{"compound": "BeMg7S6Se2", "space_group": "P3m1", "method": "GGA-PBEsol", "ΔH_f [eV/atom]": -1.27}
{"compound": "CrPt4", "space_group": "I4/m", "method": "MACE-MPA-0 (machine-learned potential)", "remark": "not the ground state", "ΔH_f [eV/atom]": -0.16}